Calculated properties

DFT-r2SCAN gives selenium-doped 4H-SiC (P6_3mc) containing 1.3×10²¹ cm⁻³ of substitutional Se_Si (2.78% of that sublattice) (neutral dopant in a periodic supercell, quasi-cubic site with 4 C neighbors, undoped r2SCAN lattice parameters, 3m site symmetry, without SOC) (remark: not checked against measurements; another form is close in energy, and other methods may prefer it) a mean energy of the Se p level in the conduction band relative to the VBM of 3.23 eV, a bottom of the Se p level in the conduction band (above the valence band edge) of 2.83 eV, a highest energy of the Se p-derived level in the conduction band, above the VBM of 3.84 eV, a fractional occupation of the Se p level in the CB of 0.0 % and a share on Se of the Se p level in the conduction band of 28 %.